Calculated properties

cleavage of the Si–H bond in SiH(SiH3)2-H (Si cluster model) by aqueous HF2⁻, 1 further explicit water, etchant at 1 mol/L, associative path | ωB97M-V/SMD//B3LYP-D4 (remark: this method missed its lab check; no saddle was found, so a constrained structure stands in for it; with so few waters the separated reactants lie too high, so the etchant seems too reactive) | ΔEel(TS2, Si–H cleavage + H transfer) vs. separated reactants 41.7 kJ/mol